Calculated properties

ωB97M-V/SMD//B3LYP-D4 with no outer waters predicts that the aqueous species Si(C6H4O2)(OH)3⁻ (trigonal bipyramidal, singlet, ligand bound by 2 phenolic O; ligand, in any protonation state: catecholate) has a lowest Wiberg bond order from Si to the ligand's phenolic O of 0.47, a highest Wiberg bond order from Si to the ligand's phenolic O of 0.60, a lowest Wiberg bond order from Si to hydroxide of 0.61 and a highest Wiberg bond order from Si to hydroxide of 0.69.
ωB97M-V/SMD//B3LYP-D4 with no outer waters predicts that aqueous [Si(C6H4O2)2(OH)]⁻ (trigonal bipyramidal, singlet, ligand bound by 4 phenolic O; ligand, in any protonation state: catecholate) has a lowest Wiberg bond order from Si to the ligand's phenolic O of 0.53, a highest Wiberg bond order from Si to the ligand's phenolic O of 0.62 and a Wiberg bond order from Si to hydroxide of 0.71.